DFT results

Task: estimate the ωB97M-V//PBE0-D3(BJ) result for the gas-phase reaction GeCl3(O2CH) → GeCl3 + O2CH (remark: not checked against measurements).
Answer: bond dissociation energy at 298 K (as an enthalpy) 370.7 kJ/mol, free energy change ΔG for the reaction at 298 K, 1 bar 317 kJ/mol, free energy change ΔG for the reaction at 500 K, 1 bar 280 kJ/mol and free energy change ΔG for the reaction at 700 K, 1 bar 243 kJ/mol

Q: What does ωB97M(2)//PBE0-D3(BJ) give for the gas-phase reaction TaF5(CO) → TaF5 + CO (remark: not checked against measurements)?
A: The bond dissociation energy at 298 K (as an enthalpy) is 40.9 kJ/mol.

Task: estimate the r²SCAN-D4//PBE0-D3(BJ) result for the gas-phase reaction SnCl3(hmds) → SnCl3 + hmds (hmds: bis(trimethylsilyl)amido) (remark: not checked against measurements).
Answer: bond dissociation energy at 298 K (as an enthalpy) 294.5 kJ/mol

Task: estimate the r²SCAN-D4//PBE0-D3(BJ) result for the gas-phase reaction ReCp(CO)2(OH2) → ReCp(CO)(OH2) + CO (remark: not checked against measurements).
Answer: bond dissociation energy at 298 K (as an enthalpy) 291.7 kJ/mol

Task: estimate the r²SCAN-D4//PBE0-D3(BJ) result for the gas-phase reaction SiH3(NH2) → SiH2(NH2) + H.
Answer: bond dissociation energy at 298 K (as an enthalpy) 358.5 kJ/mol

Task: estimate the CCSD(T)//PBE0-D3(BJ) result for the gas-phase reaction WOCl4(thf) → WOCl4 + THF (thf: tetrahydrofuran).
Answer: bond dissociation energy at 298 K (as an enthalpy) 89.0 kJ/mol

Task: estimate the ωB97M(2)//PBE0-D3(BJ) result for the gas-phase reaction Zr(nPr)4 → Zr(nPr)3 + nPr (remark: not checked against measurements).
Answer: bond dissociation energy at 298 K (as an enthalpy) 297.1 kJ/mol

Q: What does r²SCAN-D4//PBE0-D3(BJ) give for the gas-phase reaction TaCl4(OSiH3) → TaCl4 + OSiH3 (remark: not checked against measurements)?
A: The bond dissociation energy at 298 K (as an enthalpy) is 440.2 kJ/mol.